DFT results

We ran PBEsol on Al<sub>2</sub>Zn<sub>2</sub>Sr (P4/mmm, no. 123) and found that its atomic volume is 20.0 Å^3/atom. When ordered AuIn<sub>0.5</sub>Al<sub>0.5</sub>SSe (C2, no. 5) is calculated with MACE-MPA-0+D3(BJ) (machine-learned potential), the atomic volume is 24.1 Å^3/atom. When Al₂CuAgTe₄ (I4̄, No. 82) is calculated with PBEsol, the atomic volume is 28.3 Å^3/atom. When In<sub>2</sub>AgSc<sub>3</sub> (P4/mmm, no. 123) is calculated with LAK, the atomic volume is 22.8 Å^3/atom. When LaPdCuZn (R3m) (-1.2% biaxial strain in the (11-20) plane) is calculated with r2SCAN+D3(BJ)-ATM+SOC, the atomic volume is 19.5 Å^3/atom. When MgCu2Zn3 (P6/mmm) is calculated with OFR2, the atomic volume is 14.6 Å^3/atom. We ran HSE06 on AgRbSe (P6<sub>3</sub>/mmc, no. 194) and found that its atomic volume is 30.4 Å^3/atom. We ran HSE03 on SnInPd (F-43m, no. 216) and found that its atomic volume is 22.2 Å^3/atom. We ran GFN1-xTB (tight binding) on ordered Sn<sub>0.4</sub>Si<sub>0.6</sub> (R3m, no. 160) and found that its atomic volume is 26.0 Å^3/atom. When In<sub>6</sub>P<sub>3</sub>BiSb<sub>2</sub> (P3m1, no. 156) is calculated with LDA, the atomic volume is 29.6 Å^3/atom. When RuNiBaGe<sub>2</sub> (F222, no. 22) is calculated with HSE06, the atomic volume is 20.6 Å^3/atom. When VBa<sub>2</sub>O<sub>4</sub> (I4/mmm, no. 139) is calculated with HSE03, the atomic volume is 15.1 Å^3/atom.